Calculated properties

Be2Si2P3Sb (space group C2) was studied in HSE06, where its softest optical mode frequency at q = 0 (negative if unstable) equals 142.0 cm-1.
Sc2ZrN3 (space group No. 71) (-1% axial strain in the [010] direction) was studied in r2SCAN (remark: without LO-TO splitting), where its top zone-centre optical mode equals 552 cm-1.
Within r2SCAN+D3(BJ), In4Se3S2 (space group C2/m) is found to have a density of electronic states g(E) within roughly 0.2 eV on either side of the Fermi level of 0.234 states/eV per atom.
Within r2SCAN+D3(BJ), SrAg2GaSn (space group Imm2) is found to have a formation energy of -0.35 eV per atom.
CdHgZn2Se4 (space group P-42m) (+1.5% shear strain between [110] and [001]) was studied in HSE06, where its softest optical mode frequency at q = 0 (negative if unstable) equals 35.22 cm-1.
Within r2SCAN, Ge4AsP3 (space group No. 107) (under 9 GPa pressure) is found to have a softest optical mode frequency at q = 0 (negative if unstable) of 80.63 cm-1.
Within LDA, Pd8TeS (space group No. 81) (biaxial ε∥ = -2.4%, (001) plane) is found to have a calculated bandgap of 0.00 eV.
ZrGeS2Se2 (space group No. 164) was studied in r2SCAN+rVV10, where its volume equals 22.9 Å3/atom.
Within HSE06, ScIrGa2 (space group No. 63) (under 4.5 GPa pressure) is found to have a softest optical mode frequency at q = 0 (negative if unstable) of 69.79 cm-1.
Hg2Ge2P3Sb (space group No. 5) was studied in MS1 (remark: doubtful: it includes the strain energy of another functional's geometry), where its formation energy equals 0.06 eV per atom.
Within N12, ScYO3 (space group P21/m) (remark: doubtful: it includes the strain energy of another functional's geometry) is found to have a formation energy of -3.29 eV per atom.
Sc2S2Te (space group No. 71) (under biaxial strain of +4.5% in the (100) plane, other dimensions fixed) was studied in M08-HX, where its calculated lowest direct band-gap energy E_dir equals 4.689 eV.
MgGa2PbN4 (space group No. 121) (lattice fixed to that of MgGa2SnN4) was studied in PBEsol, where its softest optical mode frequency at q = 0 (negative if unstable) equals 135.4 cm-1.
Within PBEsol, Ti3TaIn2 (space group No. 123) (under 10 GPa pressure) is found to have a density of electronic states g(E) within roughly 0.2 eV on either side of the Fermi level of 0.656 states/eV per atom.
Within WC, Cd3Hg2STe4 (space group No. 44) is found to have a calculated bandgap of 0.00 eV.
Within r2SCAN, HgPb2ZnTe4 (space group No. 12) is found to have a softest optical mode frequency at q = 0 (negative if unstable) of -43.29 cm-1.